compound & space group & theory & result \\
\hline
ordered Hf$_{0.5}$Ti$_{0.5}$B$_2$ & Immm & r²SCAN & resistivity at 300 K of a square wire 8 nm wide in r2SCAN 28.4 μΩ cm \\
Ti$_3$Be$_2$C$_4$ & R-3m & r²SCAN & resistivity at 300 K of a square wire 8 nm wide in r2SCAN 36.7 μΩ cm \\
Sc2Cu3Al5 & Cmc21 & r²SCAN & resistivity at 300 K of a square wire 8 nm wide in r2SCAN 25.5 μΩ cm \\
DyGaAl & P6$_3$/mmc & r²SCAN & resistivity at 300 K of a square wire 8 nm wide in r2SCAN 37.1 μΩ cm \\
Cu2DySi2 & I4/mmm & r²SCAN & resistivity at 300 K of a square wire 8 nm wide in r2SCAN 26.1 μΩ cm \\
LaPt$_2$B$_2$C & I4/mmm & r²SCAN & resistivity at 300 K of a square wire 8 nm wide in r2SCAN 44.1 μΩ cm \\
Au4Be3 & I4/mmm & r²SCAN & resistivity at 300 K of a square wire 8 nm wide in r2SCAN 19.5 μΩ cm \\
Ti$_8$C$_6$N & Fm-3m & r²SCAN & resistivity at 300 K of a square wire 8 nm wide in r2SCAN 49.2 μΩ cm \\
TaNb$_2$Sn & Ama2 & r²SCAN & resistivity at 300 K of a square wire 8 nm wide in r2SCAN 158.6 μΩ cm \\
TbNiAl$_4$Ge$_2$ & R-3m & r²SCAN & resistivity at 300 K of a square wire 8 nm wide in r2SCAN 36.2 μΩ cm \\
V3C2H & R-3m & r²SCAN & resistivity at 300 K of a square wire 8 nm wide in r2SCAN 25.3 μΩ cm \\
Ni$_5$Cu$_2$Be$_5$Zn$_2$ & P4/mmm & r²SCAN & resistivity at 300 K of a square wire 8 nm wide in r2SCAN 19.1 μΩ cm \\
TiV$_2$B$_4$ & Immm & r²SCAN & resistivity at 300 K of a square wire 8 nm wide in r2SCAN 29.8 μΩ cm \\
K$_3$Au$_2$ & P4$_2$/mnm & r²SCAN & resistivity at 300 K of a square wire 8 nm wide in r2SCAN 37.4 μΩ cm \\
WPd$_4$ & I4/m & r²SCAN & resistivity at 300 K of a square wire 8 nm wide in r2SCAN 35.5 μΩ cm \\
Ti$_3$Nb$_2$C$_3$N$_2$ & R-3m & r²SCAN & resistivity at 300 K of a square wire 8 nm wide in r2SCAN 33.3 μΩ cm \\
KIr2As2 & I4/mmm & r²SCAN & resistivity at 300 K of a square wire 8 nm wide in r2SCAN 44.6 μΩ cm \\
Hf$_2$InC MAX phase & - & r²SCAN & resistivity at 300 K of a square wire 8 nm wide in r2SCAN 18.8 μΩ cm \\
Sc$_3$TaN$_4$ & Pm-3m & r²SCAN & resistivity at 300 K of a square wire 8 nm wide in r2SCAN 25.7 μΩ cm \\
Ti$_3$Be$_4$C$_5$ & R-3m & r²SCAN & resistivity at 300 K of a square wire 8 nm wide in r2SCAN 41.8 μΩ cm \\
LuNiZnSi$_2$ & I-4m2 & r²SCAN & resistivity at 300 K of a square wire 8 nm wide in r2SCAN 35.9 μΩ cm \\
CrB-type CaSi & - & r²SCAN & resistivity at 300 K of a square wire 8 nm wide in r2SCAN 42.2 μΩ cm; product of density and phonon-limited resistivity at 300 K 90.5 μΩ cm g/cm³ \\
La2NbRh3Be12 & P6/mmm & r²SCAN & resistivity at 300 K of a square wire 8 nm wide in r2SCAN 21.7 μΩ cm \\
Li$_2$PtAs & F-43m & r²SCAN & resistivity at 300 K of a square wire 8 nm wide in r2SCAN 60.7 μΩ cm \\